According to DFT (LDA), the (0001) face of Sr₂PtSn₆ intermetallic in P3̄m1 (18.0 Å film) (remark: doubtful: the cells may differ in a second way, such as a distortion that only some of them made, so their differences needn't come from the stated change) has an electronic DOS in a window of about ±0.2 eV centered on the Fermi energy of 0.602 states/eV per atom.
According to r2SCAN+SOC, Hf₄RhPd intermetallic in Cmmm has an electronic DOS in a window of about ±0.2 eV centered on the Fermi energy of 0.597 states/eV per atom.